First-principles data

Cd₃ZnSe₃Te (Pm), V_Se× (site 1 of 3), pure-element reservoirs, 32-atom supercell by DFT (r2SCAN) → energy of formation 3.14 eV
Ti₆GaSi (P-6m2), Ga_Ti× (site 1 of 2), pure-element reservoirs, 24-atom supercell by r2SCAN-L (remark: doubtful: it includes the strain energy of another functional's geometry) → energy of formation 0.06 eV
RuFe₂Al₃ (P4/mmm), Ru_Al× (8-fold site), pure-element reservoirs, 24-atom supercell by DFT (r2SCAN) → energy of formation 0.56 eV
Pd₅In (R32), V_In×, 24-atom supercell, Pd-rich conditions by r2SCAN+SOC (remark: doubtful: it includes the strain energy of another functional's geometry) → energy of formation 1.59 eV
Sc₂Zn₂O₅ (R3m), V_O× (site 5 of 5), pure-element reservoirs, 36-atom supercell by r2SCAN+rVV10 → energy of formation 5.63 eV
TaIrSi (Pnma), V_Si×, pure-element reservoirs, 24-atom supercell by DFT (PBEsol) → energy of formation 3.62 eV
Ti₃GaC (Cmmm), V_Ti× (site 3 of 3), pure-element reservoirs, 30-atom supercell by r2SCAN+D3(BJ) → energy of formation 3.10 eV
BeCdSe₂ (P-4m2), Beᵢ×, pure-element reservoirs, 32-atom supercell by rev-vdW-DF2 (remark: doubtful: it includes the strain energy of another functional's geometry) → energy of formation 2.25 eV